Computed values

When adsorbed CF2 on clean Cu2O(111) (coverage 0.81 per nm², intact) is calculated with r2SCAN+rVV10 (remark: not checked against measurements; at best metastable, as a reacted form is lower in r2SCAN+rVV10), the energy of adsorption, negative when adsorption is favorable is -2.15 eV.

When SiH3 on hydroxylated α-cristobalite SiO2(101) with 4.9 Q3 silanols per nm² (coverage 0.61 per nm², intact) is calculated with ωB97M-V//r2SCAN+rVV10 (remark: the same calculation in r2SCAN+rVV10 missed its lab check), the energy of adsorption, negative when adsorption is favorable is -0.23 eV.

When AlCl3 adsorbed on clean Ge(100)-(2×2), primitive cell, buckled dimers (coverage 0.78 per nm², intact) is calculated with HSE06-D3//r2SCAN+rVV10 (remark: the same calculation in r2SCAN+rVV10 missed its lab check; counts from the monomer, though the vapour can be largely dimers), the energy of adsorption, negative when adsorption is favorable is -1.96 eV.

When Al(CH3)3 adspecies on the Al termination of Al3Ta(110) is calculated with rev-vdW-DF2 (remark: this method missed its lab check; some starts fell apart, so it may be short-lived), the E_ad (negative = bound) is -1.18 eV and the formation energy w.r.t. Al(s) + CH4(g) + H2(g) is 0.83 eV.